With WC, we obtain for the (110) surface of FeCo2Ni (P4/mmm) (6.9 Å film) (remark: doubtful: it includes the strain energy of another functional's geometry) an E_surf of 2.7 J/m^2. Calculations on monoclinic ClKO3 (010) (11.2 Å thick layer) with PBEsol+D3(BJ) yield an E_surf of 0.4 J/m^2. With PET-MAD-S 1.6 (machine-learned potential), we obtain for IrSSb (100) (Pmn21, No. 31) (7.7 Å thick layer) an E_surf of 1.6 J/m^2. With EAM (force field), we obtain for AgCu2Ni (110) (P4mm, No. 99) (3.8 Å thick layer) an E_surf of 1.4 J/m^2.